DFT results

r²SCAN ΔSCF run on monoclinic hafnium dioxide (space group P21/c, #14), (Cu_i + Sc_Hf) complex, charge 0, atom: Sc with 7 O at 2.06 to 2.40 Å and 1 Cu at 2.44 Å, part of the defect (remark: such values missed their lab check, which had only other elements) finished: Sc 2p core-level binding energy shift relative to substitutional Sc on the Hf site in charge state -1 = -0.09 eV, initial-state contribution to the Sc 2p core-level shift relative to substitutional Sc on the Hf site in charge state -1 = 0.06 eV, final-state contribution to the Sc 2p core-level shift relative to Sc on the Hf site in charge state -1 = -0.15 eV